First-principles data

Compound & Space group & Method & Result \\
\hline
MgAu$_2$F$_8$ & P2$_1$/c & r2SCAN meta-GGA & rms displacement at 298 K (F, a) 0.128 Å; rms displacement at 298 K (F, b) 0.159 Å; rms displacement at 298 K (F, c) 0.126 Å \\
Ca$_3$Ga$_2$Sn$_2$SiO$_{12}$ & I4$_1$/acd & r2SCAN meta-GGA & rms displacement at 298 K (Ca, c) 0.075 Å; rms displacement at 298 K (Ca, perpendicular to c) 0.078 Å; rms displacement at 298 K (Ga, c) 0.066 Å; rms displacement at 298 K (Ga, perpendicular to c) 0.062 Å; rms displacement at 298 K (Sn, c) 0.057 Å; rms displacement at 298 K (Sn, perpendicular to c) 0.058 Å \\
KBaB$_5$O$_9$ & P2$_1$/c & r2SCAN meta-GGA & rms displacement at 298 K (K, a) 0.107 Å; rms displacement at 298 K (K, b) 0.144 Å; rms displacement at 298 K (K, c) 0.117 Å; rms displacement at 298 K (Ba, a) 0.088 Å; rms displacement at 298 K (Ba, b) 0.098 Å; rms displacement at 298 K (Ba, c) 0.104 Å \\
CrSnSbO$_6$ & P4$_2$nm & r2SCAN+U & rms displacement at 298 K (Cr, c) 0.048 Å; rms displacement at 298 K (Cr, perpendicular to c) 0.055 Å; rms displacement at 298 K (Sn, c) 0.046 Å; rms displacement at 298 K (Sn, perpendicular to c) 0.055 Å; rms displacement at 298 K (Sb, c) 0.044 Å; rms displacement at 298 K (Sb, perpendicular to c) 0.051 Å \\
AgCrSnSe$_2$S$_2$ & Imm2 & r2SCAN meta-GGA & rms displacement at 298 K (S, a) 0.093 Å; rms displacement at 298 K (S, b) 0.093 Å; rms displacement at 298 K (S, c) 0.092 Å \\
BaY2Te4 & Cmcm & r2SCAN+rVV10 & rms displacement at 298 K (Te, a) 0.103 Å; rms displacement at 298 K (Te, b) 0.117 Å; rms displacement at 298 K (Te, c) 0.126 Å \\
α-MnAs & - & r2SCAN meta-GGA & rms displacement at 298 K (Mn, c) 0.079 Å; rms displacement at 298 K (Mn, perpendicular to c) 0.093 Å; rms displacement at 298 K (As, c) 0.094 Å; rms displacement at 298 K (As, perpendicular to c) 0.081 Å \\
Li3Sc3ZrSe8 & R-3m & r2SCAN meta-GGA & rms displacement at 298 K (Se, c) 0.097 Å; rms displacement at 298 K (Se, perpendicular to c) 0.091 Å \\